DFT results

gaseous SeHMe, name: hydrido(methyl)selenium; ωB97M-V//ωB97X-D3(BJ) (remark: the ion is at best metastable); carbon 2p content of the orbital containing the added electron in the fragmented negative ion: 95 %; excess-electron orbital RMS radius, dissociated anion: 1.3 Å
gaseous 4-MeOC6H4NH2, name: 4-methoxyaniline; ωB97M-V//ωB97X-D3(BJ) (remark: the ion is at best metastable); carbon 2p content of the orbital containing the added electron in the fragmented negative ion: 64 %; oxygen 2p content of the orbital containing the added electron in the fragmented negative ion: 33 %; excess-electron orbital RMS radius, dissociated anion: 2.1 Å
gaseous C2H5Cl, name: chloroethane; ωB97M-V//ωB97X-D3(BJ); carbon 2p content of the orbital containing the added electron in the fragmented negative ion: 92 %; hydrogen 1s content of the orbital containing the added electron in the fragmented negative ion: 6 %; excess-electron orbital RMS radius, dissociated anion: 1.3 Å
gaseous Pt(C2H4)(CO)3, name: tricarbonyl(ethylene)platinum; ωB97M-V//ωB97X-D3(BJ); carbon 2p content of the orbital containing the added electron in the fragmented negative ion: 62 %; oxygen 2p content of the orbital containing the added electron in the fragmented negative ion: 24 %; excess-electron MO character beyond the occupied free-atom AO shells in the dissociated anion: 13 %; excess-electron orbital RMS radius, dissociated anion: 2.4 Å
gaseous CHFClI, name: chlorofluoroiodomethane; ωB97M-V//ωB97X-D3(BJ); carbon 2p content of the orbital containing the added electron in the fragmented negative ion: 66 %; chlorine 3p content of the orbital containing the added electron in the fragmented negative ion: 12 %; fluorine 2p content of the orbital containing the added electron in the fragmented negative ion: 9 %; carbon 2s content of the orbital containing the added electron in the fragmented negative ion: 7 %; excess-electron MO character beyond the occupied free-atom AO shells in the dissociated anion: 6 %; excess-electron orbital RMS radius, dissociated anion: 1.3 Å
gaseous Sn(allyl)Cl3, name: (allyl)trichlorotin; ωB97M-V//ωB97X-D3(BJ); carbon 2p content of the orbital containing the added electron in the fragmented negative ion: 99 %; excess-electron orbital RMS radius, dissociated anion: 1.7 Å
gaseous AcOnBu, name: butyl acetate; ωB97M-V//ωB97X-D3(BJ) (remark: the ion is at best metastable); carbon 2p content of the orbital containing the added electron in the fragmented negative ion: 95 %; excess-electron orbital RMS radius, dissociated anion: 1.3 Å
gaseous tBuBr, name: tert-butyl bromide; ωB97M-V//ωB97X-D3(BJ); carbon 2p content of the orbital containing the added electron in the fragmented negative ion: 60 %; bromine 4p content of the orbital containing the added electron in the fragmented negative ion: 20 %; hydrogen 1s content of the orbital containing the added electron in the fragmented negative ion: 19 %; excess-electron orbital RMS radius, dissociated anion: 2.2 Å